DFT results

platinum disulfide (PtS2), Vac_S (q = 0) center in a sheet, 36-atom cell; HSE06 (remark: doubtful); ionization energy 6.28 eV